Simulation summary

compound & system & theory & remark & result \\
\hline
clean molybdenum (110) surface & MoOF4 adsorbed on a full inhibitor layer of acetic acid (bound by AcOH → C2H3O* + O* + ½ H2; 3.9 per nm²), 1.54 nm² surface unit cell & r2SCAN+rVV10 & - & d(O_ads–Mo_surf), shortest 2.11 Å; minimum Mo(molecule)–O(inhibitor) distance 2.09 Å; h(Mo) of the precursor above the uppermost heavy atom of the unperturbed layer -0.2 Å; sum of the Bader net atomic charges over the adsorbed molecule -1.06 e \\
bare β-Mo2N(001) & MoO2Cl2 adsorbed, 1.44 nm² cell & r2SCAN+rVV10 & r2SCAN+rVV10's magnetism here may be an artefact; the slab has a lower form & d(O_ads–Mo_surf), shortest 1.97 Å; d(Cl_ads–Mo_surf), shortest 2.47 Å; Δd$_{max}$(Mo–Cl)/d$_0$ upon adsorption 12 %; sum of the Bader net atomic charges over the adsorbed molecule -1.68 e \\